Compound & System & Functional & Remark & Log10 of the uptake rate on W(110) over that on SiO2 (150 °C) & Log10 of the uptake rate on W(110) over that on SiO2 (250 °C) \\
\hline
bare W(110) vs. a-SiO2 (4.1 OH/nm²) & initial uptake of Hf(NO3)4 after the inhibitor (dimethylamino)trimethylsilane (100 Pa; a layer with a one-molecule gap in each cell wherever it stays), precursor at 10 Pa & transition-state theory on rev-vdW-DF2//r²SCAN+rVV10 (no better than guessing on published processes) & this method missed its lab check on sticking probabilities; first steps on ideal surfaces, not a film's selectivity; one patch of a glass that a learned potential made; the slab has a lower form; this approach missed its lab check on selectivity; uptake on SiO2 may be too high; uptake on W(110) may be too high & 4.7 & 4.1 \\